Simulation summary

pair of bare W(110) and, as its reference, amorphous SiO$_2$ with 4.1 OH/nm², initial uptake of dichlorobis(cyclopentadienyl)hafnium with no inhibitor, at 10 Pa precursor / transition-state theory on r²SCAN+rVV10 (no better than guessing on published processes) (remark: this method missed its lab check on sticking probabilities; first steps on ideal surfaces, not a film's selectivity; one patch of a glass that a learned potential made; the limits are for a further step that takes 1 s or no time; the reference surface relaxed to a lower form; the slab has a lower form; this approach missed its lab check on selectivity; uptake on SiO2 may be too low; uptake on W(110) may be too high) / lower limit of log10 of the uptake rate on W(110) over that on SiO2 (150 °C) 0.0 / upper limit of log10 of the uptake rate on W(110) over that on SiO2 (150 °C) 2.0
gas-phase reaction SiH2F2 → SiHF2 + H / a collision-limit estimate on PBE0-D3(BJ) with Lindemann falloff (remark: not checked against measurements) / log10 of an upper bound on the rate constant in s⁻¹ (300 °C, in 100 Pa of N2) -20.2
Ta2N (space group P-3m1) / GGA-PBEsol / lattice constant a 3.078 Å / lattice constant c 4.8244 Å; vs measured: a = 3.048, c = 4.918 Å (Mo2C type, pseudohexagonal)
the gas-phase dissociative electron attachment e⁻ + Ir(EtCp)(CO) → Ir(CO) + EtCp⁻ / PBE0-D3(BJ)//ωB97X-D3(BJ) (remark: not checked against measurements; a ground state's spin is unsure) / thermochemical threshold energy at 0 K 1.63 eV